r2SCAN+rVV10 gives perovskite BaTiO3 with 1 La for Ba and 1 Al for Ti in 8 formula units (one quasi-random cell, stress-free, space group R3m) (remark: not checked against measurements) an effective coordination number of La of 11.0, a largest deviation of La from its ideal lattice site of 0.22 Å, an average Ti bond length of 1.966 Å, a minimum bond length around Ti of 1.874 Å, an effective coordination number of Ti of 5.6 and a largest deviation of Ti from its ideal lattice site of 0.16 Å.
r2SCAN+rVV10 predicts that La/W-codoped ZrO2 in the antipolar Pbca phase, 12.5 cation% La and 6.25 cation% W (stress-free, one quasi-random Zr26La4W2O64 cell) has an effective coordination number of La of 6.9, an average bond length of La of 2.388 Å, an effective coordination number of Zr of 6.6, an average bond length of Zr of 2.152 Å, an effective coordination number of W of 5.8 and an average bond length of W of 1.943 Å.
r2SCAN+rVV10 gives antipolar orthorhombic (Pbca) Hf0.5Zr0.5O2 doped with 12.5 cat.% La, charge-compensated by oxygen vacancies on 3.12% of the O sites (clamped to the polar phase's (001) plane at 0% biaxial strain, in its own lowest orientation, one quasi-random Hf14Zr14La4O62 cell) an effective coordination number of La of 7.1, an average bond length of La of 2.426 Å, an effective coordination number of Hf of 6.6, an average bond length of Hf of 2.132 Å, an effective coordination number of Zr of 6.5 and an average bond length of Zr of 2.143 Å.
r2SCAN+rVV10 predicts that La/Ta co-substituted Pca2₁ HfO2 (La on 6.25% of cation sites, Ta on 6.25% of cation sites) (clamped to the polar phase's (001) plane at -2% biaxial strain, in its own lowest orientation, one quasi-random Hf28La2Ta2O64 cell) has an effective coordination number of La of 6.8, an average bond length of La of 2.362 Å, an effective coordination number of Hf of 6.7, an average bond length of Hf of 2.131 Å, an effective coordination number of Ta of 6.5 and an average bond length of Ta of 2.043 Å.